Simulation summary

Compound	Space group	System	Theory	Remark	Result
In2Si2O7	C2/m	Li substituting for In, 1 in 6	vdW-DF2	-	net spin magnetization integrated over the cell 2 μB; highest spin moment of any atom 0.309 μB
BaCrO4	Cmcm	(001) surface, 11.9 Å film	PBEsol	-	specific surface energy 0.23 J/m^2
zirconium diselenide	P6<sub>3</sub>/mmc	antimony substituting for selenium (site 2 of 2), 1 of 24 replaced	LDA	doubtful: it includes the strain energy of another functional's geometry	substitution energy 1.88 eV
germanium ditelluride	I-4	gallium substituting for germanium, 1 of 10 replaced	PBEsol	-	cell parameter a 5.749 Å; c lattice constant 11.26 Å; mean distance between the dopant and its 4 nearest neighbours 2.635 Å; lattice volume change on a per-atom basis -1.265 %
RbNaCdO2	-	(001) film, about 7 Å thick (on the ordered crystal's own axes)	HISS	-	electron affinity 1.65 eV
Sc<sub>4</sub>RuCo<sub>3</sub>	P4/mmm	lutetium substituting for scandium (next to 8 Co), 1 of 16 replaced	MACE-MPA-0 (machine-learned potential)	-	substitution energy 0.24 eV
Rb2NaRuF6	Fm-3m	-	PBEsol	-	cell parameter a 8.495 Å
Nb<sub>2</sub>CoAl<sub>3</sub>	P6<sub>3</sub>/mmc	-	MACE-MPA-0 (machine-learned potential)	-	bulk elastic modulus 160 GPa
In<sub>3</sub>Se<sub>2</sub>	R-3m	-	HSE06	-	D(E) averaged from about 0.4 eV below to about 0.4 eV above E<sub>F</sub> 0.203 states/eV per atom
VMoAs<sub>4</sub>	Cm	-	optPBE-vdW	-	D(E) averaged from about 0.4 eV below to about 0.4 eV above E<sub>F</sub> 0.488 states/eV per atom
(100) Co<sub>2</sub>Zn<sub>2</sub>Ga surface	P4/mbm	film 8.8 angstroms in thickness	HSE06	doubtful: it includes the strain energy of another functional's geometry	specific surface energy 0.42 J/m^2
CsCl<sub>2</sub>	P-1	neutral oxygen interstitial, 30 atoms/cell	PBEsol	-	maximum atomic displacement in the host lattice 0.689 Å